## monoclinic ZrO2 (P21/c), interstitial Zr, charge +3, spin 1/2, about C1 symmetry, nucleus: Zr with 7 O at 2.03 to 2.38 Å and 1 Zr at 2.57 Å, part of the defect and with the most spin
DD-PBE0 on HSE06 geometries results
remark: hardly checked against measurements for such a metal; much of the isotropic part may be the PAW potential's error; the isotropic part is numerically unsure by about 3 MHz; the orbital term is left out, and may be large; the isotropic part lacks core polarization
⁹¹Zr isotropic hyperfine coupling constant: 44.3 MHz

## ordered Hf₀.₅Zr₀.₅O₂ (Pc, #7), fluorine–hydrogen complex (F_{O}–Hᵢ), polar orthorhombic phase, Hf and Zr in alternate (001) planes, charge -1, spin 1/2, on the O site with 1 Hf and 2 Zr at a mean 2.11 Å, about C1 symmetry, nucleus: Zr with 1 H at 2.04 Å, 6 O at 2.06 to 2.55 Å and 1 F at 2.50 Å, 3.51 Å from the atom with the most spin
HSE06 results
remark: hardly checked against measurements for such a metal; this charge is never the stable one; much of the isotropic part may be the PAW potential's error; the isotropic part is numerically unsure by about 3 MHz; the orbital term is left out, and may be large; the isotropic part lacks core polarization
⁹¹Zr isotropic hyperfine coupling constant: 16.6 MHz